First-principles data

zinc-blende CdTe (F-43m, no. 216), temperature: 300
functional: Boltzmann equation in r²SCAN+rVV10
average κL at 300 K (BTE, r2SCAN): 5.49 W m⁻¹ K⁻¹
lowest principal lattice thermal conductivity at 300 K from the phonon Boltzmann equation with r2SCAN force constants: 5.49 W m⁻¹ K⁻¹
κph anisotropy ratio (max/min, 300 K, r2SCAN-BTE): 1.00
mean relative phonon linewidth at 300 K (dispersion-corrected r2SCAN): 2.7 %
relative coherence contribution to the lattice thermal conductivity at 300 K (BTE, r2SCAN): 1.62 %
experiment: thermal conductivity = 6.3 W/(m K)

Mg5ZnSb4 (P3m1), temperature: 300
functional: Boltzmann equation in r²SCAN
average κL at 300 K (BTE, r2SCAN): 1.01 W m⁻¹ K⁻¹
lowest principal lattice thermal conductivity at 300 K from the phonon Boltzmann equation with r2SCAN force constants: 0.83 W m⁻¹ K⁻¹
κph anisotropy ratio (max/min, 300 K, r2SCAN-BTE): 1.34
r2SCAN Boltzmann-equation mean phonon linewidth relative to frequency at 300 K: 7.38 %
relative coherence contribution to the lattice thermal conductivity at 300 K (BTE, r2SCAN): 22.06 %

KBeP (Pnma, no. 62), temperature: 300
functional: Boltzmann equation in r²SCAN+rVV10
average κL at 300 K (BTE, r2SCAN): 4.04 W m⁻¹ K⁻¹
lattice thermal conductivity along the least conductive direction at 300 K (dispersion-corrected r2SCAN): 1.35 W m⁻¹ K⁻¹
ratio of the largest to the smallest principal lattice thermal conductivity at 300 K in r2SCAN with van der Waals interactions: 6.9
mean relative phonon linewidth at 300 K (dispersion-corrected r2SCAN): 2.1 %
relative coherence contribution to the lattice thermal conductivity at 300 K (BTE, r2SCAN): 5.00 %

AgScTe2 (P63mc), temperature: 300
functional: Boltzmann equation in r²SCAN
average κL at 300 K (BTE, r2SCAN): 1.16 W m⁻¹ K⁻¹
lowest principal lattice thermal conductivity at 300 K from the phonon Boltzmann equation with r2SCAN force constants: 0.92 W m⁻¹ K⁻¹
κph anisotropy ratio (max/min, 300 K, r2SCAN-BTE): 1.38
r2SCAN Boltzmann-equation mean phonon linewidth relative to frequency at 300 K: 6.86 %
relative coherence contribution to the lattice thermal conductivity at 300 K (BTE, r2SCAN): 9.32 %